Computed values

r2SCAN meta-GGA run on TaZr2Ge6 (C222, No. 21) finished: lattice constant a = 5.069 Å, lattice constant b = 8.818 Å, lattice constant c = 6.970 Å, density = 8.519 g/cm³, mean distance to the nearest neighbour = 2.717 Å, shortest distance between two atoms = 2.706 Å
DFT (PBEsol) run on In3Sc9N2 (P-3m1, No. 164), Pb on the In site (site 2 of 2), 1 in 6 finished: density of states within about 0.4 eV of the Fermi level = 0.813 states/eV per atom
r2SCAN meta-GGA run on IrCoGeSi3 (Cm, No. 8) finished: lattice constant a = 6.575 Å, lattice constant b = 3.793 Å, lattice constant c = 7.259 Å, density = 7.853 g/cm³, mean distance to the nearest neighbour = 2.319 Å, mean distance from Co to its 8 nearest neighbours = 2.317 Å
HSE06 hybrid DFT run on Ca3PBr2Cl (P4/mmm) finished: formation energy = -2.01 eV/atom
DFT (PBEsol) run on ZnCuHf4(110) slab (P4/mmm, No. 123), 6.7 Å film finished: work function = 4.14 eV
PET-MAD-S 1.6 (machine-learned potential) run on Au3In3Sn2 (Pmm2), (110) surface, 4.8 Å film finished: surface energy = 0.39 J/m2
GW (G₀W₀@HSE06) run on AlCdZnAgS4 (I-4, No. 82) finished: calculated band gap = 3.18 eV
r2SCAN meta-GGA run on Rh7Sc3P4 (C2/m, No. 12), neutral vacant Rh site (site 2 of 4), 28-atom cell, from the pure elements finished: formation energy = 1.77 eV
DFT (PBEsol) run on MgPdGa (Pnma), (100) surface, 11.6 Å film finished: work function = 3.80 eV
SevenNet-0+D3(BJ) (machine-learned potential) run on SrS2O6 (R3, No. 146) finished: volume = 17.6 Å³/atom
DFT (PBEsol) run on Zr3CaN4 (P63/mmc, No. 194), neutral vacant Ca site, 48-atom cell, from the pure elements finished: formation energy = 2.88 eV
HSE06 hybrid DFT run on Mo2AlTlO8 (P-3m1, No. 164), neutral vacant O site (1-fold site), 36-atom cell finished: calculated widest gap near the Fermi level = 2.780 eV, calculated gap between filled and empty levels = 2.743 eV
r2SCAN+D3(BJ) run on GaNb2C MAX phase (P63/mmc, No. 194), Si on the C site, 1 in 8 finished: density of states within about 0.4 eV of the Fermi level = 0.425 states/eV per atom
HSEsol run on Zn3CuHf4 (P4/mmm, No. 123), neutral Cu-on-Hf antisite defect (14-fold site), 32-atom cell finished: density of states within about 0.4 eV of the Fermi level = 0.504 states/eV per atom
r2SCAN+SOC run on Zr3HfN2(010) slab (Amm2, No. 38), 7.6 Å film (remark: doubtful: it includes the strain energy of another functional's geometry) finished: surface energy = 2.21 J/m2
optB88-vdW run on Zr7CN6 (C2/m, No. 12), neutral vacant N site (site 2 of 3), 42-atom cell finished: density of states within about 0.4 eV of the Fermi level = 0.321 states/eV per atom